First-principles data

| Formula | Case | Theory | Remark | QTAIM charge of the attacked Ti center [e] | Atoms-in-molecules (AIM) net charge of the leaving oxygen [e] |
|---|---|---|---|---|---|
| amorphous TiSi2O6 | reaction Ti-O + NH3 → Ti-NH2 + H-O of one molecule with one Ti-O bond, at one 1.82 Å bond picked for a low transition state, with the attacked Ti bonded to 4 O, and the leaving O to 2 Ti at an angle of 131° to the bond, before the molecule comes | r²SCAN+rVV10 | a learned potential made the glass | 2.29 | -1.12 |